PBEsol predicts that PtSrGe3 (I4mm) (fixed SrNiGe3 cell) has an electronic DOS in a window of about ±0.2 eV centered on the Fermi energy of 0.293 states/eV per atom.
PBEsol gives Al3Ru (Pm-3n) an electronic DOS in a window of about ±0.2 eV centered on the Fermi energy of 0.365 states/eV per atom, a Hill shear modulus of 90.58 GPa, an E_Hill of 226.8 GPa, a second-order elastic constant C11 of 323.8 GPa, a second-order elastic constant C12 of 66.44 GPa and a second-order elastic constant C44 of 71.39 GPa.
vdW-DF-cx predicts that PtLi2Cu4 (I4/mmm) (on the lattice of PtAu2Cu4) has an electronic DOS in a window of about ±0.2 eV centered on the Fermi energy of 0.308 states/eV per atom.
HSE06 gives Au4MnHf (P4/mmm) an electronic DOS in a window of about ±0.2 eV centered on the Fermi energy of 0.260 states/eV per atom, a spin polarization near the Fermi level of 16.70 %, a Hill shear modulus of 45.73 GPa, an E_Hill of 123.9 GPa, a second-order elastic constant C11 of 164.2 GPa and a second-order elastic constant C12 of 143.6 GPa.
r2SCAN+rVV10 predicts that Ni5Mo (Cmmm) has an electronic DOS in a window of about ±0.2 eV centered on the Fermi energy of 0.870 states/eV per atom.
PBEsol gives GaAg2Ce (Fm-3m) (remark: doubtful) an electronic DOS in a window of about ±0.2 eV centered on the Fermi energy of 1.674 states/eV per atom.
r²SCAN gives Al3CuNiCo (P3m1) (+0.8% (11-20) biaxial strain) an electronic DOS in a window of about ±0.2 eV centered on the Fermi energy of 0.393 states/eV per atom, an orientationally averaged unscreened plasma frequency of 4.905 eV, a direction-averaged ρλ of 12.48 10⁻¹⁶ Ω m², an E(ε) − E(0) of 1.626 meV per atom and a direction-averaged in-plane stress σ_ip (positive for tension) of 2.638 GPa.
revTPSS gives A15 AuV3 (Pm-3n) (fixed V3Ga cell) an electronic DOS in a window of about ±0.2 eV centered on the Fermi energy of 1.484 states/eV per atom, a spin polarization near the Fermi level of 4.92 % and a largest single-site spin moment (m_max) of 0.280 Bohr magnetons.
HSE06 gives Ag3Ni2Ti3 (P-62m) an electronic DOS in a window of about ±0.2 eV centered on the Fermi energy of 0.486 states/eV per atom.
HISS+SOC gives Ba2ZnIn3 (Cm) (on the lattice of Ba2MgIn3) an electronic DOS in a window of about ±0.2 eV centered on the Fermi energy of 0.383 states/eV per atom.
WC predicts that InTi2Hf (P4/mmm) has an electronic DOS in a window of about ±0.2 eV centered on the Fermi energy of 0.979 states/eV per atom.
PBEsol predicts that Ni3Ge (P63/mmc) (uniaxially strained by -1.2% along [1-100]) has an electronic DOS in a window of about ±0.2 eV centered on the Fermi energy of 0.692 states/eV per atom, an E(ε) − E(0) of 1.291 meV per atom and a σ_uniaxial (tensile > 0) of -3.057 GPa.